Computed values

Formula & Space group & Case & Theory & Result \\
\hline
V$_{6}$Si$_{5}$ & Ibam, orthorhombic & (110) face & r2SCAN meta-GGA & surface energy 2.4 J/m2 \\
LaFe$_{2}$AsN & Cmcm, orthorhombic & - & r2SCAN meta-GGA & density 7.29 g/cm³; energy above competing phases 3 meV/atom; cohesive energy 4.98 eV/atom; states at Fermi level 0.31 per eV per atom \\
Fe$_{4}$CoSiB$_{2}$ & I4/mcm, tetragonal & transition: Curie & r2SCAN meta-GGA & energy of disordered spins above the order 125 meV per spin; share of their size that disordered spins keep 91 %; change of pressure as the spins disorder -0.2 GPa \\
AgCuZnSnTe$_{4}$ & I-4, tetragonal & (114) face & r²SCAN+rVV10 & surface energy 0.5 J/m2 \\